Simulation summary

[SevenNet-0 (machine-learned potential)] zinc-blende beryllium oxide(110), t_film = 5.4 Å: surface energy = 1.27 J/m2
[HSE06] Sr₂ZnPAs(100) in #11, t_film = 21.1 Å: surface energy = 0.39 J/m2
[MACE-MPA-0 (machine-learned potential)] SrMg₂In₆(100) in #71, t_film = 8.9 Å: surface energy = 0.50 J/m2
[optB88-vdW] BaGa₂Ge₂(100) in #63, t_film = 8.8 Å (remark: doubtful: it includes the strain energy of another functional's geometry): surface energy = 0.69 J/m2
[vdW-DF-C09] Cd₄ZnO₅(112̄0) in #160, t_film = 3.5 Å (remark: doubtful: it includes the strain energy of another functional's geometry): surface energy = 0.89 J/m2
[GGA-PBEsol] CsAcTe₂(112̄0) in #166, t_film = 4.8 Å: surface energy = 0.38 J/m2
[GGA-PBEsol] AgIn₄(110) in #87, t_film = 4.9 Å: surface energy = 0.50 J/m2
[r²SCAN] Hf3Zn2 in P4/mmm, (110) surface, 6.8 Å film: surface energy = 1.88 J/m2
[GGA-PBEsol] CaMgGa₂(110) in #225, t_film = 4.9 Å: surface energy = 0.68 J/m2
[HSE06] Nb₂Sn(001) in #139, t_film = 4.5 Å (remark: doubtful: it includes the strain energy of another functional's geometry): surface energy = 2.81 J/m2
[r²SCAN] ScGeO(100) in #129, t_film = 3.7 Å: surface energy = 0.93 J/m2
[HSE06] Ti₃TaIn₂(112̄0) in #164, t_film = 9.3 Å (remark: doubtful: it includes the strain energy of another functional's geometry): surface energy = 1.86 J/m2
[BEEF-vdW] FeCoGa in I4mm, (100) surface, 5.7 Å film (remark: doubtful: it includes the strain energy of another functional's geometry): surface energy = 1.82 J/m2
[SevenNet-l3i5 (machine-learned potential)] PdAuSnSb(112̄0) in #156, t_film = 4.2 Å: surface energy = 0.46 J/m2
[LDA] Pb₃SnSe₄(100) in #139, t_film = 15.2 Å (remark: doubtful: it includes the strain energy of another functional's geometry): surface energy = 0.27 J/m2
[GGA-PBEsol] Sc5PdGa4 in P4/mmm, (110) surface, 9.4 Å film: surface energy = 1.38 J/m2
[GGA-PBEsol] Sn₆SSe₅(010) in #12, t_film = 12.6 Å: surface energy = 0.33 J/m2
[HSE06] Hf₅NbFe₄(101) in #123, t_film = 6.1 Å (remark: doubtful: it includes the strain energy of another functional's geometry): surface energy = 2.92 J/m2
[r²SCAN] Rb₂LiIrH₆(112̄0) in #164, t_film = 8.9 Å: surface energy = 0.37 J/m2
[BEEF-vdW] Ba6PtNi in P-31c, (10-10) surface, 13.2 Å film (remark: doubtful: it includes the strain energy of another functional's geometry): surface energy = 0.40 J/m2
[optB86b-vdW] CdZn₄S₂Se₃(112̄0) in #160, t_film = 7.9 Å (remark: doubtful: it includes the strain energy of another functional's geometry): surface energy = 0.50 J/m2
[MS0] PdAgO₂(001) in #10, t_film = 19.6 Å (remark: doubtful: it includes the strain energy of another functional's geometry): surface energy = 0.95 J/m2
[PET-OMat-S (machine-learned potential)] Ta3Nb2VC6 in C2/m, (010) surface, 4.7 Å film: surface energy = 3.00 J/m2
[PET-OMAD-S (machine-learned potential)] MgIn₈(001) in #139, t_film = 4.9 Å: surface energy = 0.51 J/m2
[r²SCAN+rVV10] CoCu₂Al₄(110) in #12, t_film = 7.9 Å: surface energy = 1.45 J/m2
[AM05] Rb3LaCl6 in C2/m, (010) surface, 12.0 Å film (remark: doubtful: it includes the strain energy of another functional's geometry): surface energy = 0.16 J/m2
[PET-OMat-S (machine-learned potential)] Rb₃Mn₂Br₇(100) in #139, t_film = 7.9 Å (remark: not the ground state): surface energy = 0.12 J/m2
[MACE-MPA-0 (machine-learned potential)] Ti2CrCo in P4/mmm, (110) surface, 8.4 Å film: surface energy = 2.00 J/m2
[r²SCAN+rVV10] Sc2As in P-62m, (10-10) surface, 6.3 Å film (remark: doubtful: it includes the strain energy of another functional's geometry): surface energy = 1.31 J/m2
[SevenNet-l3i5 (machine-learned potential)] Pt₂Si₃(101̄0) in #194, t_film = 6.8 Å: surface energy = 1.35 J/m2
[HSE06] Ti₅Te(100) in #65, t_film = 4.0 Å (remark: doubtful: it includes the strain energy of another functional's geometry): surface energy = 1.58 J/m2
[r²SCAN] Sr2NiCu in R3m, (11-20) surface, 6.2 Å film: surface energy = 0.73 J/m2